Within HSE06, an O vacancy with added S near the interface of amorphous La2O3 on amorphous SiO2 (1.8 Å into the amorphous La2O3 from interface 1) (remark: one site in one model; its depth differs with its charge; this method missed its lab check) is found to have an isotropic part of the 139La hyperfine tensor at the atom with the largest spin, charge state -1 of 387.2 MHz.

Within HSE06, O vacancy near the amorphous La2O3/amorphous HfO2 interface (site in the amorphous La2O3 film, 3.5 Å off interface 1, CN = 4 (La)) (remark: one site in one model; this method missed its lab check) is found to have an isotropic part of the 139La hyperfine tensor at the atom with the largest spin, charge state +1 of 557.4 MHz.